Computed values

| compound | symmetry | case | functional | result |
|---|---|---|---|---|
| CoAl5 | I4/mcm | neutral Al vacancy (2-fold site), 24-atom cell | PBEsol | electronic DOS in a window of about ±0.4 eV centered on the Fermi energy 0.440 states/eV per atom |
| Y5Si3 | Fmmm | Ga substituting for Si (10-fold site), 1 in 12 | PBEsol | electronic DOS in a window of about ±0.4 eV centered on the Fermi energy 1.079 states/eV per atom |
| Mo2S3Se | Pmc21 | - | r²SCAN+D3(BJ) | V/N 19 Å³/atom |
| CaMgSbI | R-3m | sheet, number of layers: 2 | r²SCAN+D3(BJ)-ATM+SOC | conduction-band effective mass 0.27 mₑ |